Simulation summary

r2SCAN+rVV10 predicts that the reaction SiH2(g) → SiH2* (addition to dangling bonds; the Si atom bridges the two sites) at the two atoms of one dimer (bare Ge and bare Ge) on Cl/Si(001)-(2×1), Cl-covered everywhere but the reaction site (2.36 nm² cell) has an interatomic distance of the shorter of the two new Si-Ge bonds after the reaction of 2.34 Å and a newly formed Si-Ge bond length in the product (longer of two) of 2.34 Å.

r2SCAN+rVV10 gives the reaction SiH2Cl2(g) → SiHCl2* + H* (dissociative adsorption) at two bonded surface atoms (bare Ge and bare Ge) on H/Ge(110) surface, H-covered everywhere but the reaction site (1.36 nm² cell) a length of the newly formed Si-Ge bond in the product of 2.40 Å and a length of the newly formed H-Ge bond in the product of 1.54 Å.